PET-OMAD-S (machine-learned potential) predicts that a neutral N vacancy defect (site 2 of 2) in Hf5CN4 [No. 166] (30-atom host supercell, chemical potentials taken from the elemental phases) has an E_f of 3.63 eV.
MS2 gives a neutral Sb-on-Al antisite in ordered Ga0.5Al0.5P0.5Sb0.5 [No. 160] (28-atom host supercell, chemical potentials taken from the elemental phases) (remark: doubtful: it includes the strain energy of another functional's geometry) an E_f of 2.46 eV.
SevenNet-0 (machine-learned potential) gives a neutral Zr vacancy in Hf2ZrSe6 [P-3m1] (36-atom cell, from the pure elements) (remark: doubtful: it includes the strain energy of another functional's geometry) an E_f of 5.97 eV.
r2SCAN+D4 gives a neutral Te vacancy (next to 3 Sb) in BiSbTe3 [R3m] (35-atom cell, from the pure elements) (remark: doubtful: it includes the strain energy of another functional's geometry) an E_f of 1.52 eV.
SevenNet-0 (machine-learned potential) predicts that a neutral Si-on-Mg antisite (site 1 of 2) in ordered Mg2Ge0.5Si0.5O4 [No. 156] (28-atom host supercell, chemical potentials taken from the elemental phases) has an E_f of 5.08 eV.
DFT (PBE) gives a neutral Cd vacancy (site 2 of 2) in Cd2Zn3S4Se [Cm] (30-atom cell, from the pure elements) an E_f of 3.63 eV.
RPBE predicts that a neutral Y vacancy in YNi2Si2 [I4/mmm] (25-atom cell, from the pure elements) (remark: doubtful: it includes the strain energy of another functional's geometry) has an E_f of 4.57 eV.
PET-OMat-S (machine-learned potential) gives a neutral Te-on-Bi antisite in a sheet of ordered BiSbSe0.5Te2.5 (20-atom host supercell, chemical potentials taken from the elemental phases) an E_f of 1.07 eV.
DFT (PBEsol) predicts that a neutral Ge-on-Si antisite in Pt4GeSi [C2/m] (24-atom cell, from the pure elements) has an E_f of 1.08 eV.
AM05 predicts that a neutral C interstitial in Ge3C [P63mc] (32-atom cell, Ge-rich) (remark: doubtful: it includes the strain energy of another functional's geometry) has an E_f of 0.53 eV.
DFT-LDA gives a neutral Si-on-Ge antisite in ordered Ge0.2Si0.8 [No. 166] (germanium-rich, 30 atoms/cell) (remark: doubtful: it includes the strain energy of another functional's geometry) an E_f of 0.01 eV.
r2SCAN meta-GGA gives a neutral B interstitial in OsO2 [P42/mnm] (24-atom cell, O-rich) an E_f of 0.85 eV.
DFT (PBEsol) predicts that a neutral Nb-on-W antisite in Nb3WC4 [Pm-3m] (32-atom cell, from the pure elements) has an E_f of -1.73 eV.
PET-OMat-S (machine-learned potential) predicts that a neutral S vacancy defect in AlPS4 [No. 82] (30-atom host supercell, chemical potentials taken from the elemental phases) has an E_f of 1.63 eV.
revTPSS predicts that a neutral Mg interstitial in wurtzite MgO [P63mc] (36-atom cell, Mg-rich) (remark: doubtful: it includes the strain energy of another functional's geometry) has an E_f of 4.77 eV.
DFT (PBE) gives a neutral Zr vacancy defect in ordered Hf0.5Zr0.5O2 [No. 7] (24-atom host supercell, chemical potentials taken from the elemental phases) an E_f of 15.55 eV.
r2SCAN meta-GGA gives a neutral C interstitial in rock-salt HfC [Fm-3m] (32-atom cell, C-rich) an E_f of 4.23 eV.
MACE-MPA-0 (machine-learned potential) gives a neutral Ga vacancy defect in Nb3Ga2 intermetallic [No. 127] (gallium-rich, 30 atoms/cell) an E_f of 2.78 eV.
DFT-LDA predicts that a neutral Ge-on-Si antisite (6-fold site) in ordered Ge1.5Si1.5N4 [No. 166] (28-atom host supercell, chemical potentials taken from the elemental phases) (remark: doubtful: it includes the strain energy of another functional's geometry) has an E_f of 2.42 eV.
DFT (PBEsol) predicts that a neutral Mo vacancy defect in MoGeSi [No. 107] (27-atom host supercell, chemical potentials taken from the elemental phases) has an E_f of 3.16 eV.
r2SCAN meta-GGA gives a neutral Se vacancy defect in ordered MoSSe0.5Te0.5 [No. 156] (24-atom host supercell, chemical potentials taken from the elemental phases) (remark: doubtful: it includes the strain energy of another functional's geometry) an E_f of 2.97 eV.
DFT-LDA gives a neutral native O interstitial in MgZn2O3 (magnesium zinc oxide) [No. 4] (24-atom host supercell, chemical potentials taken from the elemental phases) an E_f of 1.16 eV.
PET-OMAD-S (machine-learned potential) gives the neutral H interstitial in In6Al intermetallic [No. 12] (aluminum-rich, 35 atoms/cell) an E_f of 0.90 eV.
DFT (PBEsol) gives a neutral Sn vacancy defect in ordered Sn0.25Ge0.75 [No. 156] (germanium-rich, 36 atoms/cell) an E_f of 1.94 eV.
DFT (PBEsol) predicts that a neutral Nb-on-Si antisite (site 1 of 2) in ScSi2NbO8 [No. 119] (36-atom host supercell, chemical potentials taken from the elemental phases) has an E_f of 2.99 eV.
PET-MAD-S 1.6+D3(BJ) (machine-learned potential) predicts that a neutral Si-on-C antisite (next to 3 Si and 1 Ti) in TiSiC2 [No. 186] (32-atom host supercell, chemical potentials taken from the elemental phases) has an E_f of 2.01 eV.
DFT (PBE) gives a neutral Zr vacancy defect in ordered Hf0.5Zr0.5N [No. 123] (32-atom host supercell, chemical potentials taken from the elemental phases) an E_f of 2.55 eV.
TPSS gives a neutral Se-on-As antisite (3-fold site) in As2Se3 [No. 12] (selenium-rich, 30 atoms/cell) (remark: doubtful: it includes the strain energy of another functional's geometry) an E_f of 0.88 eV.
MACE-MPA-0 (machine-learned potential) gives a neutral Ga vacancy defect (site 1 of 5) in ordered Ga0.875Al0.125As [No. 8] (32-atom host supercell, chemical potentials taken from the elemental phases) an E_f of 2.48 eV.
PET-OMat-S (machine-learned potential) gives a neutral Ru vacancy (next to 4 Al, 3 Nb and 1 Ti) in TiNbRu4Al2 [R-3m] (32-atom cell, from the pure elements) an E_f of 2.29 eV.
SCAN gives a neutral Se vacancy defect in ZrSeTe [No. 156] (27-atom host supercell, chemical potentials taken from the elemental phases) (remark: doubtful: it includes the strain energy of another functional's geometry) an E_f of 3.51 eV.
rSCAN gives the neutral Li interstitial in TaSiC2 [No. 186] (32-atom host supercell, chemical potentials taken from the elemental phases) (remark: doubtful: it includes the strain energy of another functional's geometry) an E_f of 0.57 eV.